- tantalum interstitial in amorphous Ta50C25N25, optimized from starting points in the largest free-volume pockets, avg. over sites: r²SCAN (remark: this method missed its lab check; a learned potential made the glass; a lower path may be missing; the glass settled further at some sites; other atoms move most in some hops; single hops understate the barrier to diffusion) single-hop diffusion barrier, easiest hop 2.64 eV, dissolution energy at the saddle point of the lowest-barrier hop, relative to bulk Ta 2.42 eV
- tungsten interstitial in amorphous Zr41Si11N48, optimized from starting points in the largest free-volume pockets, avg. over sites: PBEsol on r2SCAN geometries (remark: the same calculation in r2SCAN missed its lab check; a learned potential made the glass; single hops understate the barrier to diffusion) single-hop diffusion barrier, easiest hop 1.48 eV, dissolution energy at the saddle point of the lowest-barrier hop, relative to bulk W 2.59 eV
- boron interstitial in amorphous TiN, optimized from starting points in the largest free-volume pockets, avg. over sites: r²SCAN (remark: this method missed its lab check; a learned potential made the glass; some hops don't start from their lowest state; single hops understate the barrier to diffusion) single-hop diffusion barrier, easiest hop 1.02 eV, dissolution energy at the saddle point of the lowest-barrier hop, relative to bulk B 1.54 eV
- niobium interstitial in amorphous Ru50Ta50, optimized from starting points in the largest free-volume pockets, avg. over sites: r²SCAN (remark: this method missed its lab check; a learned potential made the glass; other atoms move most in some hops; single hops understate the barrier to diffusion) single-hop diffusion barrier, easiest hop 1.46 eV
- an extra Y atom in amorphous TiN, relaxed from the largest voids, mean over sites: PBEsol on r2SCAN geometries (remark: the same calculation in r2SCAN missed its lab check; a learned potential made the glass; the glass settled further at some sites; single hops understate the barrier to diffusion) single-hop diffusion barrier, easiest hop 1.75 eV, dissolution energy at the saddle point of the lowest-barrier hop, relative to bulk Y 0.23 eV
- an extra Rh atom in amorphous Ti38B25N37, relaxed from the largest voids, mean over sites: RPBE on r2SCAN geometries (remark: the same calculation in r2SCAN missed its lab check; a learned potential made the glass; some hops end in hardly any well; single hops understate the barrier to diffusion) single-hop diffusion barrier, easiest hop 1.02 eV, dissolution energy at the saddle point of the lowest-barrier hop, relative to bulk Rh 1.27 eV
- ruthenium interstitial in amorphous Ta36Si14N50, optimized from starting points in the largest free-volume pockets, avg. over sites: PBEsol on r2SCAN geometries (remark: the same calculation in r2SCAN missed its lab check; a learned potential made the glass; the glass settled further at some sites; single hops understate the barrier to diffusion) single-hop diffusion barrier, easiest hop 1.29 eV, dissolution energy at the saddle point of the lowest-barrier hop, relative to bulk Ru 1.62 eV
- tantalum interstitial in amorphous TaN, optimized from starting points in the largest free-volume pockets, avg. over sites: RPBE on r2SCAN geometries (remark: the same calculation in r2SCAN missed its lab check; a learned potential made the glass; other atoms move most in some hops; single hops understate the barrier to diffusion) single-hop diffusion barrier, easiest hop 1.71 eV, dissolution energy at the saddle point of the lowest-barrier hop, relative to bulk Ta 2.27 eV